## the gas-phase ion-pair formation e⁻ + Cu(OH)(iPr-amd) → Cu(OH)⁻ + iPr-amd⁺ (rearranged) + e⁻, iPr-amd: N,N'-diisopropylacetamidinato
ωB97M-V//ωB97X-D3(BJ) results
remark: not checked against measurements
thermochemical onset at 0 K: 7.38 eV

## the gas-phase dissociative ionization e⁻ + Mn(NH2)(CO)3 → Mn(NH2)(CO)2 + CO⁺ + 2 e⁻
ωB97M-V//ωB97X-D3(BJ) results
remark: not checked against measurements; unsure, as CCSD(T) disagrees; a ground state's spin is unsure
thermochemical onset at 0 K: 15.04 eV

## gas-phase dissociative electron attachment e⁻ + NbHEt4 → NbEt4 + H⁻
r2SCAN-D4//ωB97X-D3(BJ) results
remark: not checked against measurements
thermochemical onset at 0 K: 1.70 eV

## gas-phase dissociative electron attachment e⁻ + Sb(SMe)3 → Sb(SMe)2⁻ + SMe
B2GP-PLYP-D3(BJ)//ωB97X-D3(BJ) results
remark: not checked against measurements
thermochemical onset at 0 K: 0.69 eV

## gas-phase ion-pair formation e⁻ + NbCl4(OiPr) → NbCl3(OiPr)⁺ + Cl⁻ + e⁻
B2GP-PLYP-D3(BJ)//ωB97X-D3(BJ) results
remark: not checked against measurements
thermochemical onset at 0 K: 6.50 eV

## the gas-phase dissociative electron attachment e⁻ + CuCl(PF3) → Cu(PF3)⁻ + Cl
CCSD(T)//ωB97X-D3(BJ) results
remark: not checked against measurements
thermochemical onset at 0 K: 3.71 eV

## gas-phase ion-pair formation e⁻ + Zr(OMe)3(OSiMe3) → Zr(OMe)3⁺ + OSiMe3⁻ + e⁻
B2GP-PLYP-D3(BJ)//ωB97X-D3(BJ) results
remark: not checked against measurements
thermochemical onset at 0 K: 8.68 eV

## gas-phase dissociative ionization e⁻ + Si(NMe2)2(OH) → Si(NMe2)(OH) + NMe2⁺ (rearranged) + 2 e⁻
B2GP-PLYP-D3(BJ)//ωB97X-D3(BJ) results
remark: not checked against measurements
thermochemical onset at 0 K: 7.62 eV

## gas-phase ion-pair formation e⁻ + W(CO)5(NMe3) → W(CO)5⁻ + NMe3⁺ + e⁻
ωB97M-V//ωB97X-D3(BJ) results
remark: not checked against measurements
thermochemical onset at 0 K: 7.20 eV

## the gas-phase ion-pair formation e⁻ + WF4(OH) → WF3(OH)⁺ + F⁻ + e⁻
CCSD(T)//ωB97X-D3(BJ) results
remark: not checked against measurements
thermochemical onset at 0 K: 9.81 eV

## the gas-phase ion-pair formation e⁻ + MgCp(OSiMe3) → Mg(OSiMe3)⁺ (rearranged) + Cp⁻ + e⁻
ωB97M-V//ωB97X-D3(BJ) results
remark: not checked against measurements
thermochemical onset at 0 K: 8.77 eV

## the gas-phase ion-pair formation e⁻ + IrCp(vtms)(CO) → IrCp(CO)⁻ + SiMe3(vinyl)⁺ + e⁻, vtms: vinyltrimethylsilane
r2SCAN-D4//ωB97X-D3(BJ) results
remark: not checked against measurements
thermochemical onset at 0 K: 9.85 eV

## gas-phase dissociative ionization e⁻ + CoCp(C2Me2) → Co(C2Me2) + Cp⁺ + 2 e⁻, C2Me2: 2-butyne
ωB97M-V//ωB97X-D3(BJ) results
remark: not checked against measurements; a ground state's spin is unsure
thermochemical onset at 0 K: 12.46 eV

## gas-phase dissociative electron attachment e⁻ + YH(NMe2)2 → Y(NMe2)2⁻ + H
CCSD(T)//ωB97X-D3(BJ) results
remark: not checked against measurements
thermochemical onset at 0 K: 2.13 eV

## the gas-phase dissociative ionization e⁻ + AlCl(NMe2) → AlCl + NMe2⁺ (rearranged) + 2 e⁻
r2SCAN-D4//ωB97X-D3(BJ) results
remark: not checked against measurements
thermochemical onset at 0 K: 8.01 eV

## gas-phase dissociative ionization e⁻ + VEt3(OH) → VEt2(OH) + C2H5⁺ + 2 e⁻
ωB97M-V//ωB97X-D3(BJ) results
remark: not checked against measurements
thermochemical onset at 0 K: 9.91 eV

## gas-phase ion-pair formation e⁻ + CoCp(chd) → CoCp⁻ + chd⁺ + e⁻, chd: 1,3-cyclohexadiene
ωB97M-V//ωB97X-D3(BJ) results
remark: not checked against measurements; the double hybrid and the other functionals disagree; a structure keeps a stray imaginary mode
thermochemical onset at 0 K: 9.48 eV

## the gas-phase dissociative ionization e⁻ + Hf(OMe)4(PMe3) → Hf(OMe)3(PMe3)⁺ + OCH3 + 2 e⁻
PBE0-D3(BJ)//ωB97X-D3(BJ) results
remark: not checked against measurements
thermochemical onset at 0 K: 8.66 eV

## gas-phase dissociative electron attachment e⁻ + MnCp(CO)2(PF3) → MnCp(CO)(PF3)⁻ + CO
B2GP-PLYP-D3(BJ)//ωB97X-D3(BJ) results
remark: not checked against measurements; the double hybrid and the other functionals disagree; spin-contaminated
thermochemical onset at 0 K: 1.98 eV

## the gas-phase dissociative electron attachment e⁻ + VHEt3 → VEt3 + H⁻
B2GP-PLYP-D3(BJ)//ωB97X-D3(BJ) results
remark: not checked against measurements
thermochemical onset at 0 K: 1.75 eV

## the gas-phase dissociative electron attachment e⁻ + GaCl2(NiPr2) → GaCl2 + NiPr2⁻
B2GP-PLYP-D3(BJ)//ωB97X-D3(BJ) results
remark: not checked against measurements
thermochemical onset at 0 K: 2.53 eV

## dissociative ionization of gas-phase BCl₂(hmds) via e⁻ + BCl₂(hmds) → BCl₂ + hmds⁺ (rearranged isomer) + 2 e⁻, hmds: bis(trimethylsilyl)amido
B2GP-PLYP-D3(BJ)//ωB97X-D3(BJ) results
remark: not checked against measurements
thermochemical onset at 0 K: 11.19 eV

## gas-phase ion-pair formation e⁻ + Ti(tBu)(OMe)3 → Ti(tBu)(OMe)2⁺ + OCH3⁻ + e⁻
B2GP-PLYP-D3(BJ)//ωB97X-D3(BJ) results
remark: not checked against measurements
thermochemical onset at 0 K: 8.92 eV

## the gas-phase ion-pair formation e⁻ + MoCl(NMe2) → MoCl⁻ + NMe2⁺ (rearranged) + e⁻
PBE0-D3(BJ)//ωB97X-D3(BJ) results
remark: not checked against measurements; a ground state's spin is unsure
thermochemical onset at 0 K: 7.67 eV